First-principles data

When Cd2SeTe (P-4m2, No. 115) is calculated with DFT-PBE, the cell volume per atom is 33.0 Å3/atom.